| compound | space group | functional | remark | result | measured |
|---|---|---|---|---|---|
| SiHS | R-3, rhombohedral | HSE06 | - | theoretical smallest direct band-gap energy Eg,dir 4.04 eV | - |
| CaCrF6 | R-3 | spin-polarised G₀W₀@HSE06 | - | separation between the conduction band edge and the lowest unoccupied d level in G₀W₀ starting from HSE06 0.00 eV | - |
| SmCd₃ | P6₃/mmc, hexagonal | r2SCAN | - | volume per atom 24 Å3/atom | - |
| NaGdW₂O₈ | I-4, tetragonal | r2SCAN+U | the magnetic order is undecided | maximum atomic magnetic moment μ_max 6.90 μB; μ_0M_s 0.53 T; magnetic energy difference ΔE = E_other − EFM (lowest-energy other order) 0.0 meV per magnetic atom | - |
| WN2 | Pmmn | HSE06 | - | theoretical smallest direct band-gap energy Eg,dir 1.05 eV | - |
| Na₃Ca₂Ti₃O₈ | R-3m, rhombohedral | r2SCAN | - | theoretical density 3.77 g/cc; energy above the lowest-energy combination of other phases 45 meV per atom; cohesion energy 5.55 eV per atom | - |
| Rb₃InS₃ | C2/m, monoclinic | r2SCAN+rVV10 | - | net magnetic moment μ 0.0 Bohr magnetons per atom | - |
| GdZnI₅ | P4/n, tetragonal | r2SCAN+rVV10 | - | theoretical smallest direct band-gap energy Eg,dir 2.22 eV | - |
| SrPdB2O5 | P1 | r2SCAN | - | theoretical density 4.44 g/cc; cohesion energy 5.89 eV per atom | - |
| TiNb₃ | P4/mmm, tetragonal | PBE | - | theoretical density 7.58 g/cc; energy above the lowest-energy combination of other phases 35 meV per atom; cohesion energy 6.53 eV per atom; density of states at the Fermi energy 1.80 per eV per atom | - |
| KCaLaWO6 | F-43m | r2SCAN | - | net magnetic moment μ 0.0 Bohr magnetons per atom | - |
| Cr₂VSbO₈ | Imm2, orthorhombic | PBE | - | volume per atom 10 Å3/atom | - |
| CaSiF₆ | R-3m, rhombohedral | r2SCAN0 | - | E_form -3.8 eV per atom | CaSiF6 (tetragonal): formation enthalpy = -2824 kJ/mol (298.15 K) |
| CsTlF₃ | C2/m, monoclinic | r2SCAN+rVV10 | - | volume per atom 21 Å3/atom | - |
| Rb₂Sn(BO₃)₂ | R-3m, rhombohedral | r2SCAN | - | volume per atom 14 Å3/atom | - |
| Pb(OH)3 | R3 | r2SCAN | - | net magnetic moment μ 0.0 Bohr magnetons per atom | - |
| IrSeBr | P6₃mc, hexagonal | r2SCAN+D4 | - | net magnetic moment μ 0.0 Bohr magnetons per atom | - |
| LiVRe₂O₆ | R3, rhombohedral | r2SCAN+U | - | theoretical density 8.47 g/cc; energy above the lowest-energy combination of other phases 121 meV per atom | - |
| FeMoO₄Br | P4/nmm, tetragonal | r2SCAN+U | - | net magnetic moment μ 0.0 Bohr magnetons per atom | - |
| Mg₂Ni₅In₃ | R-3m, rhombohedral | r2SCAN | - | E_form -0.2 eV per atom | - |
| Bi₂MnO₃F₃ | Pc, monoclinic | r2SCAN+rVV10 | - | net magnetic moment μ 0.0 Bohr magnetons per atom | - |
| La₂NiVO₆ | P2₁/c, monoclinic | r2SCAN+U | - | net magnetic moment μ 0.3 Bohr magnetons per atom | - |
| Al₃PS₃ | Pmn2₁, orthorhombic | r2SCAN+rVV10 | - | theoretical density 2.31 g/cc; energy above the lowest-energy combination of other phases 26 meV per atom; cohesion energy 4.51 eV per atom | - |
| SiC | Cmc2₁, orthorhombic | HSE06 | - | theoretical bandgap energy 3.5 eV | SiC (4H, P63mc): band gap = 3.2 eV (298 K) |